We ran DFT (PBEsol) on NbTa4HfC6 (P3m1) and found that its formation energy is -0.74 eV/atom. We ran HSE06 hybrid DFT on Nb2Ge (P-62m) and found that its volume is 16.9 Å³/atom.